| Compound | Space group | Case | Theory | Remark | Substitution energy [eV] |
|---|---|---|---|---|---|
| GaAlN2 | P3m1, no. 156 | Zn atom occupying a Ga lattice site (ZnGa) (site 2 of 2), 1 in 8 | MACE-MPA-0 (machine-learned potential) | - | 1.46 |
| Na6ZnSe4 | P6_3mc, no. 186 | P atom occupying a Se lattice site (PSe) (7-fold site), 1 in 16 | SevenNet-l3i5 (machine-learned potential) | - | 2.20 |
| Mg4SSeTe2 | Amm2, no. 38 | N atom occupying a S lattice site (NS), 1 in 4 | PET-OMat-S+D3(BJ) (machine-learned potential) | - | 2.41 |
| WGeSi | I4mm, no. 107 | As atom occupying a Si lattice site (AsSi), 1 in 9 | r2SCAN+SOC | doubtful: it includes the strain energy of another functional's geometry | 1.04 |
| HfCl4 (hafnium tetrachloride) | P-1, no. 2 | Se atom occupying a Cl lattice site (SeCl) (2-fold site), 1 in 24 | LDA | doubtful: it includes the strain energy of another functional's geometry | 3.09 |
| Cu2InGaSe4 | I-4, no. 82 | Cd atom occupying a Ga lattice site (CdGa), 1 in 4 | PBEsol | - | 0.50 |
| Ga2NP | R3m, no. 160 | Ge atom occupying a P lattice site (GeP), 1 in 7 | PBE | doubtful: it includes the strain energy of another functional's geometry | 1.84 |
| CaLi2 | I4_1/amd, no. 141 | La atom occupying a Ca lattice site (LaCa), 1 in 8 | PET-MAD-S 1.6 (machine-learned potential) | - | 0.42 |
| Sn2SiGe3 | P3m1, no. 156 | Ga atom occupying a Sn lattice site (GaSn) (next to 4 Ge), 1 in 8 | PET-OMat-S (machine-learned potential) | - | -0.16 |
| Ge3Si5 | P1, no. 1 | P atom occupying a Si lattice site (PSi) (site 5 of 5), 1 in 20 | optB86b-vdW | doubtful: it includes the strain energy of another functional's geometry | 0.32 |
| vysotskite (palladium(II) sulfide) | P4_2/m, no. 84 | P atom occupying a S lattice site (PS), 1 in 16 | PET-MAD-S 1.6 (machine-learned potential) | - | 0.65 |
| CdZn2S2Se | P3m1, no. 156 | Au atom occupying a Zn lattice site (AuZn) (next to 3 S and 1 Se), 1 in 8 | PBEsol | - | 2.32 |
| hexagonal tungsten mononitride | P-6m2, no. 187 | Nb atom occupying a W lattice site (NbW), 1 in 18 | PBEsol | - | -2.35 |
| PtMoSe3Te | P3m1, no. 156 | As atom occupying a Te lattice site (AsTe), 1 in 4 | r2SCAN+rVV10 | doubtful: it includes the strain energy of another functional's geometry | 0.41 |
| MgAl2O4 (magnesium aluminum oxide) | Imma, no. 74 | Si atom occupying an Al lattice site (SiAl) (6-fold site), 1 in 8 | PBE | - | 4.22 |
| RuNiSi | Pm, no. 6 | Mn atom occupying a Ni lattice site (MnNi) (site 4 of 4), 1 in 8 | SevenNet-l3i5 (machine-learned potential) | - | 0.24 |
| Al2NP | R3m, no. 160 | Si atom occupying an Al lattice site (SiAl) (4-fold site), 1 in 26 | PET-MAD-S 1.6 (machine-learned potential) | - | 0.24 |
| cubic perovskite strontium titanium oxide | - | Bi atom occupying a Sr lattice site (BiSr), 1 in 8 | PBE | doubtful: it includes the strain energy of another functional's geometry | 5.57 |
| NbMoS3Se | P3m1, no. 156 | Te atom occupying a S lattice site (TeS) (site 2 of 3), 1 in 12 | LDA | doubtful: it includes the strain energy of another functional's geometry | 1.06 |
| Cd6S5Se | Cm, no. 8 | In atom occupying a Cd lattice site (InCd) (site 1 of 6), 1 in 18 | LDA | doubtful: it includes the strain energy of another functional's geometry | 0.75 |
| Sn2GeSi5 | R3m | Al substituting for Si (next to 4 Si), 1 in 20 | PBEsol | - | 0.32 |
| NbWSe4 | P-6m2, no. 187 | Cl atom occupying a Se lattice site (ClSe) (next to 3 Nb), 1 in 16 | PET-MAD-S 1.6 (machine-learned potential) | doubtful: it includes the strain energy of another functional's geometry | -1.02 |
| BaH2 (barium hydride) | Fm-3m, no. 225 | Sr atom occupying a Ba lattice site (SrBa), 1 in 16 | LDA | doubtful: it includes the strain energy of another functional's geometry | -0.14 |
| PdAu | R-3m, no. 166 | Hg atom occupying an Au lattice site (HgAu), 1 in 16 | LDA | - | -0.33 |